Computed values

We ran r2SCAN on CsAu(110) surface [Fm3̄m] and found that its surface energy per unit area is 0.16 J m⁻².